Computed values

According to LDA, Ga3AlPAs3 in No. 38 (-0.8% strain applied along the [010] axis) has a reciprocal of the direction-averaged inverse hole effective mass of 0.147 mₑ, a strain-induced change in total energy of 0.527 meV atom⁻¹ and a uniaxial stress (tension positive) of -0.994 GPa.

At the LAK level, Li2TaNbO6 in No. 146 (under biaxial strain of +2.4% in the (0001) plane) shows a reciprocal of the direction-averaged inverse hole effective mass of 2.209 mₑ, a strain-induced change in total energy of 7.289 meV atom⁻¹ and a ⟨σ_∥⟩ (tension positive) of 5.023 GPa.

According to SCAN, CuSbSe2O8 in No. 6 (remark: doubtful) has a reciprocal of the direction-averaged inverse hole effective mass of 0.930 mₑ.

According to revTPSS, AgLuS2 in No. 166 has a reciprocal of the direction-averaged inverse hole effective mass of 0.302 mₑ.